r²SCAN gives Cu4 Ga3 La2 Pd1 [P-4m2, no. 115] a resistivity–mean free path product along the worst axis of 24.0 ×10⁻¹⁶ Ω m².
r²SCAN predicts that Ba1 Ni1 Si3 [Cmcm, no. 63] has a resistivity–mean free path product along the worst axis of 33.5 ×10⁻¹⁶ Ω m².
r2SCAN+rVV10 gives Ba2PdS3 [Immm] a resistivity–mean free path product along the worst axis of 560 ×10⁻¹⁶ Ω m².
r²SCAN gives BaCoP [Cmce] a resistivity–mean free path product along the worst axis of 86.3 ×10⁻¹⁶ Ω m².
r²SCAN gives In1 Mn1 Pt2 [I4/mmm, no. 139] a resistivity–mean free path product along the worst axis of 22.1 ×10⁻¹⁶ Ω m² and a transport spin polarization of 41 %.
r²SCAN gives Ba5In [C2/m] a resistivity–mean free path product along the worst axis of 106 ×10⁻¹⁶ Ω m².
r²SCAN gives TiPd4Al5 [P4/mmm] a resistivity–mean free path product along the worst axis of 15.2 ×10⁻¹⁶ Ω m².
r²SCAN predicts that Au1 Mg2 Sr2 [C2/c, no. 15] has a resistivity–mean free path product along the worst axis of 28.0 ×10⁻¹⁶ Ω m².
r²SCAN gives Ni1 Pt1 Zn2 [P4/mmm, no. 123] a resistivity–mean free path product along the worst axis of 12.9 ×10⁻¹⁶ Ω m².
r²SCAN predicts that Ca2 Cu1 Ga1 Ni1 [Imm2, no. 44] has a resistivity–mean free path product along the worst axis of 34.6 ×10⁻¹⁶ Ω m².
r²SCAN gives Ca2YIn3 [P4/mmm] a resistivity–mean free path product along the worst axis of 26.5 ×10⁻¹⁶ Ω m².
r²SCAN predicts that In1 Zn2 Zr2 [Cmmm, no. 65] has a resistivity–mean free path product along the worst axis of 23.1 ×10⁻¹⁶ Ω m².
r²SCAN gives Ge6 La2 Pt1 [C2/m, no. 12] a resistivity–mean free path product along the worst axis of 107 ×10⁻¹⁶ Ω m².
r2SCAN+rVV10 predicts that Au1 S1 Te2 Y4 [P2/m, no. 10] has a resistivity–mean free path product along the worst axis of 47.5 ×10⁻¹⁶ Ω m².
r²SCAN predicts that Ni9 Sn1 Zn2 [P4/mmm, no. 123] has a resistivity–mean free path product along the worst axis of 18.2 ×10⁻¹⁶ Ω m² and a transport spin polarization of 31 %.
r²SCAN gives In1 Ni2 Zr2 [Cmmm, no. 65] a resistivity–mean free path product along the worst axis of 23.0 ×10⁻¹⁶ Ω m².
r²SCAN gives V2Ni3 [Cmcm] a resistivity–mean free path product along the worst axis of 44.6 ×10⁻¹⁶ Ω m².
r²SCAN gives Ge2 La3 Pd4 Si2 [Immm, no. 71] a resistivity–mean free path product along the worst axis of 29.8 ×10⁻¹⁶ Ω m².
r²SCAN predicts that Al1 C1 Ta1 Ti1 [P-3m1, no. 164] has a resistivity–mean free path product along the worst axis of 106 ×10⁻¹⁶ Ω m².
r²SCAN predicts that SrAg6Ge2 [P4/mmm] has a resistivity–mean free path product along the worst axis of 16.8 ×10⁻¹⁶ Ω m².
r²SCAN gives CoAuSe2 [R-3m] a resistivity–mean free path product along the worst axis of 726 ×10⁻¹⁶ Ω m².
r²SCAN predicts that Au2 Co4 Si7 [C2/m, no. 12] has a resistivity–mean free path product along the worst axis of 33.2 ×10⁻¹⁶ Ω m².
r²SCAN gives Sb4 V3 [C2/m, no. 12] a resistivity–mean free path product along the worst axis of 148 ×10⁻¹⁶ Ω m².
r²SCAN predicts that TaV2Ir [P42/mmc] has a resistivity–mean free path product along the worst axis of 15.2 ×10⁻¹⁶ Ω m².
r²SCAN gives B4 Cr1 V1 [I-4m2, no. 119] a resistivity–mean free path product along the worst axis of 80.8 ×10⁻¹⁶ Ω m².
r²SCAN gives Au1 Rh1 Zn2 [I4/mmm, no. 139] a resistivity–mean free path product along the worst axis of 15.8 ×10⁻¹⁶ Ω m².
r²SCAN gives HfB (hafnium monoboride) [Cmcm, no. 63] a resistivity–mean free path product along the worst axis of 21.4 ×10⁻¹⁶ Ω m².
r²SCAN predicts that Fe4 Ge6 Sr1 [I-42m, no. 121] has a resistivity–mean free path product along the worst axis of 67.2 ×10⁻¹⁶ Ω m².
r²SCAN predicts that Cu2 Pd5 Ti1 [Pbam, no. 55] has a resistivity–mean free path product along the worst axis of 31.5 ×10⁻¹⁶ Ω m².
r²SCAN predicts that Ga2 La1 Pd2 [P4/nmm, no. 129] has a resistivity–mean free path product along the worst axis of 32.7 ×10⁻¹⁶ Ω m².
r²SCAN gives BaSrAl2 [Amm2] a resistivity–mean free path product along the worst axis of 52.9 ×10⁻¹⁶ Ω m² and a transport spin polarization of -15 %.
r²SCAN predicts that Ca3Ag2Al7 [R-3m] has a resistivity–mean free path product along the worst axis of 26.5 ×10⁻¹⁶ Ω m².